First-principles data

| formula | space group | theory | result |
|---|---|---|---|
| tetragonal BiMnCrO<sub>6</sub> | P4<sub>2</sub>nm | r2SCAN+U shifted to the HSE06 gap | theoretical absorption threshold measured from the band-gap energy 0.74 eV; direct absorption edge (α = 10 μm⁻¹) 3.06 eV; α<sub>direct</sub> at λ = 589 nm 2.9 per μm; ideal PCE at 0.5 μm absorber thickness (direct transitions only) 13.5 % |
| Sc6NbTe2 | P-62m | r²SCAN | ε<sub>2</sub> at 0.5 eV excluding the intraband (Drude) term 39; ε<sub>2</sub> at 0.75 eV excluding the intraband (Drude) term 42; ε<sub>2</sub> at 1 eV excluding the intraband (Drude) term 25; ε<sub>2</sub> at 1.25 eV excluding the intraband (Drude) term 23; ε<sub>2</sub> at 1.5 eV excluding the intraband (Drude) term 27; ε<sub>2</sub> at 2 eV excluding the intraband (Drude) term 19 |